Calculated properties

Crystal	Space group	System	Theory	Net magnetic moment [μB per atom]
BaSrRu₂O₆	Imm2	(001) biaxial strain, ε = +2.4%	TPSS	0.40